PET-OMat-S (machine-learned potential) predicts that a Cu atom occupying a Co lattice site in MnP-type cobalt monophosphide (1 in 16) has a ΔE_sub of 1.86 eV.
DFT (PBE) predicts that Al2GaAs3 (I-4m2) has a volume of 23.6 Å3/atom.
DFT-LDA predicts that a neutral In-on-Sb antisite in In4Sb3P (P-43m) (32-atom cell) has a calculated E_LUMO − E_HOMO of 0.000 eV.
PBE+D4 predicts that a neutral Se vacancy defect in AgSe (F-43m, No. 216) (32-atom cell) has an electronic density of states near the Fermi level (within about 0.4 eV) of 0.770 states/eV per atom.
DFT (PBEsol) predicts that the (010) surface of Li3AlGa2S3Se3 (Cm) (16.5 Å film) has an EA of 4.37 eV.
DFT (PBE) gives Sb substituting for Mo in TaMoO4 (P-6m2) (1 in 4) (remark: doubtful) an electronic density of states near the Fermi level (within about 0.4 eV) of 0.455 states/eV per atom.
DFT (PBE) gives the (110) B2 TiRu surface (Pm-3m, No. 221) (4.4 Å film) an average nearest-neighbor distance of 2.530 Å, a height difference between the highest and lowest nuclei in the film of 2.101 Å and a shortest nearest-neighbor distance of 2.530 Å.
DFT (PBE) gives a neutral H interstitial defect in zirconium(III) nitride (P6_3/mmc, No. 194) (36-atom cell, Zr-rich) a ΔEf of 0.65 eV.
DFT (PBEsol) gives Cd substituting for Zn in defect chalcopyrite ZnGa2S4 (I-4) (1 in 5) a ΔE_sub of 0.44 eV.
DFT (PBE) predicts that the (11-20) CoAg surface (P-6m2, No. 187) (5.3 Å film) (remark: doubtful: it includes the strain energy of another functional's geometry) has a surface formation energy of 1.25 J m⁻².
r2SCAN meta-GGA gives N substituting for O in a sheet of Tl2O (1 in 12) a VBM depth below vacuum of 4.78 eV.
rev-vdW-DF2 gives a sheet of 3R-niobium(IV) sulfide (R3m, No. 160) (1 layer) a cleavage energy of 0.40 J m⁻².
r2SCAN meta-GGA predicts that tungsten silicide (Immm, No. 71) (under -0.5% of biaxial strain in the (100) plane) has an electronic density of states near the Fermi level (within about 0.4 eV) of 0.095 states/eV per atom.
PET-OMat-S (machine-learned potential) predicts that Si3GeC2 (Cc, No. 9) has a min. optical phonon freq. at Γ (imag. as negative) of 143.9 cm^-1.
DFT (PBEsol) predicts that the (010) surface of Ta2NbC3 (Immm) (6.7 Å film) has an electron work function of 3.56 eV.
PBE+D3(BJ) gives the (100) epsilon-Au3In surface (9.4 Å film) an electron work function of 4.69 eV.